| Formula | Symmetry | Theory | Remark | Energy of mixing from SnSi5 and CSi5 in the P3m1 structure [meV/atom] |
|---|---|---|---|---|
| SnCSi10 | Pm | r2SCAN meta-GGA | doubtful: it includes the strain energy of another functional's geometry | -8.549 |